Computed values

rock-salt MgO, C$_\text{O}$, charge 0, spin 1, about D3d symmetry, nucleus: Mg with 5 O at 2.04 to 2.14 Å and 1 C at 2.18 Å, 2.18 Å from the atom with the most spin, mean of 6 alike / HSE06 / quadrupole coupling eQVzz/h of ²⁵Mg: -4.71 MHz / field-gradient asymmetry η: 0.02 / net spin on the atom (in its Voronoi cell): 0.044 electrons / net s spin on the atom (in its PAW sphere): 0.004 electrons / net p spin on the atom (in its PAW sphere): 0.007 electrons / net d spin on the atom (in its PAW sphere): 0.005 electrons